Simulation summary

[r2SCAN+rVV10] ZrSbAs (Pnnm, no. 58): volumetric mass density = 7.34 g/cc, energy above the lowest-energy combination of other phases = 51 meV/atom, cohesive energy per atom = 4.80 eV per atom, Fermi-level density of states = 0.20 per eV per atom
[DFT-r2SCAN] NiFe2CrO6 (R3, no. 146): volumetric mass density = 5.48 g/cc, energy above the lowest-energy combination of other phases = 58 meV/atom, cohesive energy per atom = 5.14 eV per atom, Fermi-level density of states = 0.44 per eV per atom
[r2SCAN+rVV10] Au5SbS4 (P-1, no. 2): volumetric mass density = 8.94 g/cc, energy above the lowest-energy combination of other phases = 49 meV/atom, cohesive energy per atom = 3.49 eV per atom
[DFT-r2SCAN] ZrMoO4 (P21/c): volumetric mass density = 5.84 g/cc, energy above the lowest-energy combination of other phases = 46 meV/atom, cohesive energy per atom = 6.66 eV per atom, Fermi-level density of states = 0.10 per eV per atom
[DFT-PBEsol] CuAl2B2 (P4/mbm, no. 127): volumetric mass density = 4.55 g/cc, energy above the lowest-energy combination of other phases = 209 meV/atom, Fermi-level density of states = 0.21 per eV per atom
[r2SCAN+rVV10] Sr2PbTe3 (Immm, no. 71): volumetric mass density = 5.85 g/cc, energy above the lowest-energy combination of other phases = 14 meV/atom, cohesive energy per atom = 3.93 eV per atom
[DFT-r2SCAN] Co4Si7 (R-3m, no. 166): volumetric mass density = 5.40 g/cc, energy above the lowest-energy combination of other phases = 8 meV/atom, cohesive energy per atom = 5.10 eV per atom, Fermi-level density of states = 0.21 per eV per atom
[DFT-r2SCAN] BaCoN (Pnma): volumetric mass density = 5.73 g/cc, energy above the lowest-energy combination of other phases = -68 meV/atom, cohesive energy per atom = 4.40 eV per atom, Fermi-level density of states = 0.04 per eV per atom
[r2SCAN+U] CuFe2O4 (C2/m, no. 12): volumetric mass density = 5.06 g/cc, energy above the lowest-energy combination of other phases = 137 meV/atom [measured: CuFe2O4 (tetragonal spinel, I41/amd): density 5.35 g/cm³ (X-ray density)]
[r2SCAN+U+rVV10] Ni2PdSnO5 (P21, no. 4): volumetric mass density = 6.85 g/cc
[r2SCAN+rVV10] PdCu2Sb2 (P21/m, no. 11): volumetric mass density = 8.93 g/cc, energy above the lowest-energy combination of other phases = 70 meV/atom, cohesive energy per atom = 3.80 eV per atom, Fermi-level density of states = 0.33 per eV per atom
[r2SCAN+rVV10] Sn3Se5 (C2/m, no. 12): volumetric mass density = 5.81 g/cc, energy above the lowest-energy combination of other phases = 37 meV/atom, cohesive energy per atom = 3.40 eV per atom, Fermi-level density of states = 0.32 per eV per atom